Computed values

- Pt5NbTi6 (space group P2/m): DFT (r2SCAN) density of states at the Fermi level with spin-orbit coupling 0.68 per eV per atom, cohesive energy with SOC 5.82 eV atom⁻¹
- Pt4Pd2Ta (space group C2/m): DFT (r2SCAN) mean interband ε″ (800–2500 nm) 63
- CoNiPt2 (space group P4/mmm): DFT (r2SCAN) average Bader charge of Co 0.66 e, average Bader charge of Ni 0.37 e, average Bader charge of Pt -0.51 e
- Au3Ag2 (space group P4/m): DFT (r2SCAN) formation energy -0.1 eV atom⁻¹